First-principles data

Task: estimate the DFT-r2SCAN result for Mg4Ag3Al (P4/mmm).
Answer: real permittivity ε′ at 633 nm -30 and imaginary permittivity ε″ at 633 nm 20

Task: estimate the r²SCAN+rVV10 result for NaHfTe<sub>2</sub> (No. 164).
Answer: cell volume per atom 27.2 Å³ per atom

Task: estimate the DFT-r2SCAN result for Ti<sub>6</sub>IrN (No. 2).
Answer: elastic stiffness C11 297 GPa, elastic stiffness C12 90.3 GPa, elastic stiffness C13 90.5 GPa, elastic stiffness C22 290 GPa, elastic stiffness C23 99.3 GPa and elastic stiffness C33 286 GPa

Q: What does DFT-HSE06 give for Rb<sub>2</sub>AgAmBr<sub>6</sub> (No. 12)?
A: The calculated VBM–CBM gap is 1.92 eV.

Task: estimate the r²SCAN+rVV10 shifted to the HSE06 gap result for C<sub>10</sub>H<sub>14</sub>Cu<sub>2</sub>I<sub>2</sub>N<sub>4</sub>Se<sub>2</sub> (No. 14).
Answer: threshold energy for direct absorption of 1 per micrometer 3.56 eV, calculated absorption edge offset above E<sub>g</sub> 0.01 eV, threshold energy for direct absorption of 10 per micrometer 3.63 eV, α at 589 nm (direct transitions only) 0.00 per μm and theoretical maximum power conversion efficiency of a 0.5 μm thick solar cell from direct absorption 1.0 %

Q: What does DFT-r2SCAN give for YAlO<sub>3</sub> (No. 63)?
A: The average atomic basin volume of yttrium from Bader analysis is 12.4 Å3, the average atomic basin volume of aluminum from Bader analysis is 3.7 Å3 and the average atomic basin volume of oxygen from Bader analysis is 16.0 Å3.

Task: estimate the DFT-r2SCAN result for LaAu<sub>2</sub>Zn<sub>2</sub> (No. 139).
Answer: elastic stiffness C11 106 GPa, elastic stiffness C12 82.7 GPa, elastic stiffness C13 86.1 GPa, elastic stiffness C33 120 GPa, elastic stiffness C44 29.0 GPa and elastic stiffness C66 11.1 GPa

Task: estimate the DFT-r2SCAN result for CrP4 (Cc).
Answer: cell volume per atom 15.7 Å³ per atom

Task: estimate the r²SCAN+U result for Ca<sub>2</sub>HfMoO<sub>6</sub> (No. 14).
Answer: compression modulus 174 GPa

Q: What does DFT-r2SCAN give for IrPdAl4 (C2/m)?
A: The CIE 1976 lightness is 75, the CIELAB a* is -1, the b* is 1 and the metric chroma C*<sub>ab</sub> is 1.

Task: estimate the DFT-r2SCAN result for Ba<sub>9</sub>Sn<sub>3</sub>N<sub>2</sub> (No. 164).
Answer: Ba 5p orbital occupancy per atom 6.0, centroid of the occupied Ba 5p PDOS (E<sub>F</sub> = 0) -14.09 eV, Sn 5s orbital occupancy per atom 1.7, centroid of the occupied Sn 5s PDOS (E<sub>F</sub> = 0) -6.23 eV, Sn 5p orbital occupancy per atom 4.2 and centroid of the occupied Sn 5p PDOS (E<sub>F</sub> = 0) -0.88 eV

Task: estimate the DFT-r2SCAN result for Zr<sub>2</sub>GaSn (No. 11).
Answer: cell volume per atom 21.1 Å³ per atom

Task: estimate the DFT-r2SCAN result for MoMnInC (No. 164).
Answer: local magnetic moment on Mn 2.43 μ_B and local magnetic moment on In -0.05 μ_B

Task: estimate the r²SCAN+U result for MnInO<sub>3</sub> (No. 2).
Answer: ΔE<sub>hull</sub> 55 meV per atom and ρ 6.24 g/cm³

Experimentally, Rb2PtCl6 (Fm-3m) has a density of 3.94 g/cm³ (290.65 K) and a formation enthalpy of -1245.6 kJ/mol (298 K).
Task: estimate the r²SCAN+rVV10 result for cubic Rb2PtCl6 (Fm-3m).
Answer: ΔE<sub>hull</sub> 0.0 meV per atom, cohesive energy 3.29 eV/atom, ρ 4.05 g/cm³ and formation energy per atom including spin-orbit coupling -1.562 eV/atom

Q: What does DFT-r2SCAN give for Sr<sub>6</sub>Au<sub>2</sub>P (No. 58)?
A: The average atomic basin volume of strontium from Bader analysis is 32.3 Å3, the average atomic basin volume of gold from Bader analysis is 65.8 Å3 and the average atomic basin volume of phosphorus from Bader analysis is 47.4 Å3.

Q: What does DFT-r2SCAN give for Fr2PdH6 (Fm-3m)?
A: The closest Pd–H contact distance is 1.63 Å and the closest Fr–H contact distance is 3.31 Å.

Task: estimate the DFT-r2SCAN result for NaBi<sub>2</sub>IrO<sub>6</sub> (No. 14).
Answer: closest Ir–O contact distance 1.91 Å, closest Bi–O contact distance 2.26 Å and closest Na–O contact distance 2.34 Å

Task: estimate the DFT-r2SCAN result for LaCoGa (No. 12).
Answer: compression modulus 61 GPa

Q: What does r²SCAN+rVV10 give for Ba2GaSe4 (P21/m)?
A: The DOS at the Fermi level is 0.074 per eV per atom.

Task: estimate the DFT-r2SCAN result for YCu<sub>2</sub>ScO<sub>4</sub> (No. 164).
Answer: compression modulus 136 GPa

Task: estimate the DFT-r2SCAN result for triclinic Chevrel phase EuMo<sub>6</sub>S<sub>8</sub>.
Answer: ΔH<sub>f</sub> -1.06 eV/atom

Q: What does r²SCAN+rVV10 give for Ba<sub>2</sub>PtAgN (No. 123)?
A: The interband contribution to ε<sub>2</sub> at 0.5 eV is 26, the interband contribution to ε<sub>2</sub> at 0.75 eV is 19, the interband contribution to ε<sub>2</sub> at 1 eV is 16, the interband contribution to ε<sub>2</sub> at 1.25 eV is 17, the interband contribution to ε<sub>2</sub> at 1.5 eV is 9.2 and the interband contribution to ε<sub>2</sub> at 2 eV is 5.9.

Task: estimate the DFT-HSE06 result for Fe6OF11 (Cm).
Answer: magnitude of the largest Fe magnetic moment within atomic spheres 3.85 μ_B and magnitude of the largest O magnetic moment within atomic spheres 0.18 μ_B